DFT results

| Formula | Symmetry | Case | Theory | Remark | Enthalpy of formation [eV/atom] |
|---|---|---|---|---|---|
| Au6Sn5 | C2/c | - | DFT-PBEsol | - | -0.14 |
| CaZn₅As₄ | P-3m1, trigonal | - | PET-MAD-S 1.6 (machine-learned potential) | - | -0.45 |
| Y₂ZnSi | P4/mmm, tetragonal | - | RPA@r²SCAN | doubtful: it includes the strain energy of another functional's geometry | -0.49 |
| Mn2Ni2PdCu | I4/mmm | I4/mmm order with 56% unlike pairs | DFT-r2SCAN | - | -0.22 |
| HgPb₄SSe₄ | R3m, rhombohedral | - | DFT (LDA) | doubtful: it includes the strain energy of another functional's geometry | -0.27 |
| TiCo4Pt | F-43m | - | MACE-MPA-0 (machine-learned potential) | - | -0.28 |
| Bi₈TeSe₃P₂ | Pm, monoclinic | - | rev-vdW-DF2 | - | -0.09 |
| SrHg₃Ga | I4mm, tetragonal | - | MACE-MPA-0 (machine-learned potential) | - | -0.32 |